Calculated properties

Within optB88-vdW, V$_{S}^{×}$ (site 1 of 3) in trigonal ordered PtS$_{0.75}$Te$_{1.25}$ (P3m1, trigonal) (supercell size: 36 atoms, reference: pure elements) (remark: doubtful: it includes the strain energy of another functional's geometry) is found to have an E$_{form}$ of 1.91 eV.
Within PET-MAD-S 1.6 (machine-learned potential), hexagonal YZrB$_4$ (11-20) (P6/mmm, hexagonal) (6.4 Å thick film) is found to have a specific surface energy of 2.71 J/m^2.